DFT results

Within LDA, AgNO$_{2}$ (space group Imm2, no. 44) (under uniaxial strain of +2.4% in the [100] direction, other dimensions fixed) is found to have a m$_{e}$* of 1.41 mₑ. Within r²SCAN, ordered PbHf$_{0.5}$Zr$_{0.5}$O$_{3}$ (space group I4mm, no. 107) (+2% (110) biaxial strain) is found to have a m$_{e}$* of 0.34 mₑ. Within GGA-PBE, ordered Ba$_{0.5}$Ca$_{0.5}$ReH$_{9}$ (space group P$\bar{3}$m1, no. 164) (+3.6% uniaxial deformation along [0001]) is found to have a m$_{e}$* of 1.56 mₑ. SnZrBa$_{2}$O$_{6}$ (space group Fm$\bar{3}$m, no. 225) (-1.5% uniaxial deformation along [111]) was studied in GGA-PBE, where its m$_{e}$* equals 0.46 mₑ. ordered Sc$_{0.25}$Ga$_{0.5}$Al$_{0.25}$N (space group Pm, no. 6) (+2% uniaxial deformation along [010]) was studied in GGA-PBEsol, where its m$_{e}$* equals 0.26 mₑ. ordered FeGa$_{1.5}$Al$_{1.5}$ (space group P2/m, no. 10) (+1.5% (001) biaxial strain) was studied in GGA-PBE (remark: doubtful), where its m$_{e}$* equals 1.00 mₑ. Within r²SCAN, Pb2HfSnO6 (space group P4mm) is found to have a m$_{e}$* of 0.34 mₑ. Within LAK, ordered In$_{0.5}$Al$_{0.5}$N (space group P3m1, no. 156) (+1% (0001) biaxial strain) is found to have a m$_{e}$* of 0.19 mₑ.